When S replacing Cl (site 1 of 2) in FrAuCl3 (No. 139) (1 out of 24) is calculated with DFT (r2SCAN), the total spin moment m_s of the cell is 1 Bohr magnetons and the highest spin magnetic moment among all atomic sites is 0.535 Bohr magnetons.
We ran hybrid DFT (HSE06) on PtPd2Ag3 (No. 164) and found that its C44 is 37.94 GPa and its Poisson's ratio ν_H in the Hill approximation is 0.358.
We ran DFT (r2SCAN) on the (11-20) surface of HfTiNi2 (R-3m) (8.3 Å film) and found that its workfunction is 3.92 eV.
We ran hybrid DFT (HSE06) on S substituting for O (site 1 of 3) in Rb2NaMnO4 (P21/m) (1 in 16) and found that its length of lattice vector a is 6.100 Å, its b is 6.069 Å, its c is 8.076 Å, its mean distance between the dopant and the closest atom is 2.124 Å and its relative variation of the volume per atom is 5.431 %.
When a sheet of Sb2OSSe (C2/m) (1 layer) is calculated with HISS+SOC, the calculated band gap E_g is 2.64 eV.
When a (010) slab of Ba2IrPdIn4 (No. 38) (6.8 Å thick film) is calculated with DFT (r2SCAN), the surface formation energy is 0.84 J/m².
When Rh replacing Cu in copper indium ditelluride (No. 122) (1 out of 8) is calculated with DFT (r2SCAN) (remark: doubtful), the substitution energy is 0.98 eV.
We ran DFT (r2SCAN) on C substituting for P in Sc8P3S4O (R-3m) (1 in 6) and found that its DOS within ~0.4 eV of E_F is 0.366 states/eV per atom.
When a (001) slab of FePd3Cu (No. 63) (7.7 Å thick film) is calculated with DFT-PBEsol, the average nearest-neighbor distance ⟨d_NN⟩ is 2.536 Å, the film thickness measured between the outermost atomic centers is 5.802 Å and the min. internuclear distance is 2.499 Å.
When a (100) slab of SrZn2Sn2 (No. 11) (18.7 Å thick film) is calculated with DFT-PBEsol, the workfunction is 3.71 eV.
When a (100) slab of BPSe4 (No. 82) (5.6 Å thick film) is calculated with WC, the E_vac − E_VBM is 5.54 eV.
When a (010) slab of Ca2HfPbO6 (No. 14) (11.6 Å thick film) is calculated with DFT (LDA), the calculated band gap E_g is 1.86 eV.
We ran TPSSh on a neutral Se monovacancy (site 2 of 3) in W3MoS2Se6 (No. 187) (periodic cell with 36 atoms) and found that its calculated widest DOS gap near the Fermi level E_F is 0.786 eV and its calculated ε(lowest unoccupied) − ε(highest occupied) is 0.786 eV.
When YAu2In (P63/mmc) is calculated with r2SCAN+SOC, the DOS within ~0.2 eV of E_F is 0.451 states/eV per atom.
When the (010) surface of Ra2PdO3 (Immm) (8.2 Å film) is calculated with r2SCAN+D3(BJ)-ATM, the E_vac − E_VBM is 2.80 eV.
We ran DFT-PBEsol on Sc3InSi4O14 (R-3m) and found that its v_t (polycrystal) is 5.459 km s⁻¹ and its Debye temperature from elastic constants is 861.0 K.